Computed values

| compound | space group | method | surface energy γ [J/m²] |
|---|---|---|---|
| (011)-oriented orthorhombic SiTe surface | Pnma, #62 | r2SCAN+D4 | 0.16 |
| (0001)-oriented hexagonal Th$_5$Tc$_3$ surface | P6$_3$/mcm, #193 | r2SCAN+rVV10 | 1.42 |